With ωB97M-V//PBE0-D3(BJ), we obtain for the gas-phase reaction MoCl4(NCMe)2 + NH3 → MoCl3(NH2)(NCMe)2 + HCl (NCMe: acetonitrile) (remark: not checked against measurements) a ΔG_rxn at 500 K and 1 bar of 24 kJ mol⁻¹ and a ΔG_rxn at 700 K and 1 bar of 19 kJ mol⁻¹.